Computed values

We ran DFT (PBEsol) on H diffusion along the coincidence interface of Mo(110) with Si-terminated 3C-SiC(111) (coincidence-site match of 6:5 surface cells, θ = 19.5°, SiC strain 2.3%, 0.2%) (remark: the same calculation in r2SCAN missed its lab check; an idealized interface) and found that its energy of substitutional H relative to the lowest-energy H configuration there is 1.03 eV and its energy of the H interstitial relative to the lowest-energy H configuration there is 0.00 eV.
We ran BEEF-vdW on rev-vdW-DF2 geometries on an ordered monolayer of the amine C8H19N (R-NH2 → RNH2*, R = octyl) on clean Ag(111) (coverage 5.56 molecules nm⁻², 2 per surface cell) (remark: this kind of calculation missed its lab check; such changes were mostly too negative; not every molecule is bonded to the surface) and found that its change in work function after coating (Δφ) is -1.68 eV.
We ran HSE06 on r²SCAN+rVV10 geometries on bilayer ZnBr2 on ZrSe2 (CdI2-type, parallel, AbC BcA) (bottom-up stacking notation, uppercase anions, strained into a commensurate 1×1 cell) (remark: not checked against measurements) and found that its calculated energy gap is 1.09 eV.
When Zn replacing Ti at the peak of the γ-surface path for a 1/3[-12-10] displacement on (10-10) in hexagonal Ti (P63/mmc, No. 194) is calculated with PBEsol on r²SCAN geometries (remark: not checked against measurements), the segregation energy at the site closest to the fault plane (negative = bound) is 0.255 eV and the segregation energy at the lowest-energy site near the fault (negative = bound) is -0.098 eV.
We ran LAK on r²SCAN geometries on an O atom (bonded to 2 In, 1 Ga and 1 Zn at 1.82 to 2.40 Å) in amorphous In-Ga-Zn oxide (In:Ga:Zn = 2:1:1) (defect-free, quenched sample 8) (remark: such values missed their lab check; a learned potential made the glass) and found that its C_Q (e²qQ/h) of ¹⁷O is -2.95 MHz.
When a Cl atom (bonded to Mo, and to Ir of the surface; Cl-Mo 2.54 Å, Cl-surface Ir 2.41 Å) of intact adsorbed MoOCl4 on Ir(111) surface with a 1/4 ML (2×2) oxygen overlayer in fcc hollow sites (θ = 0.98 nm⁻²) is calculated with PBEsol ΔSCF on r²SCAN+rVV10 geometries (remark: not checked against measurements; at best metastable, as a reacted form is lower), the Cl 2p3/2 BE shift (after adding the work function of the surface without adsorbates, reference: Cl attached to Mo in MoOCl4 vapor) is -1.81 eV.
We ran HSE06 hybrid DFT on a defect pair of O replacing N and Li replacing Ga in GaN (charge 0, spin 1/2, about Cs symmetry, nucleus: Li with 2 N at 1.94 Å and 1 O at 2.01 Å, part of the defect, 2.43 Å from the atom with the most spin) and found that its net p-electron spin within the atom's projector augmented-wave sphere is 0.002 electrons.
We ran r²SCAN with a full core hole on an O atom (of a hydroxyl; neighbours Ga at 1.89 Å (which has 5 O), Zn at 1.95 Å (4 O); H at 0.968 Å; 0.97 Å from the defect) at interstitial H (charge +1; as a hydroxyl; nearest metals Zn at 2.4 Å, Ga at 2.4 Å, Ga at 2.6 Å, Zn at 2.6 Å and Ga at 2.8 Å) in amorphous Ga-Zn oxide (Ga:Zn = 2:1) (1 eV broadening, energy scale calibrated to ZnO's measured peak) (remark: not checked against measurements; a learned potential made the glass; includes a lasting rearrangement of the glass) and found that its cross section at the 1st of 2 maxima in the O K-edge NEXAFS spectrum is 1.42 Mb and its O K-edge absorption cross section at the 2nd of 2 peaks is 0.57 Mb.